{"compound": "molybdenite (moly disulfide)", "space_group": "#194", "system": "Pt interstitial (Pt_{i})", "method": "DD-RSH-CAM", "remark": "this charge state isn't settled", "d_min(Pt–S), q = +1 [Å]": 2.19}